Simulation summary

[r2SCAN] HgZnSSe in R3m, No. 160: lowest ω_opt(Γ) (< 0 if imaginary) = 29.18 cm^-1
[SevenNet-0 (machine-learned potential)] ScCoNiGe2 in I-4m2, No. 119: lowest ω_opt(Γ) (< 0 if imaginary) = 92.77 cm^-1
[PET-OMat-S (machine-learned potential)] In3GaBAs5 in R3m, No. 160: lowest ω_opt(Γ) (< 0 if imaginary) = 34.14 cm^-1
[EAM (force field)] Co3PdNi2 in P3m1, No. 156: lowest ω_opt(Γ) (< 0 if imaginary) = 59.14 cm^-1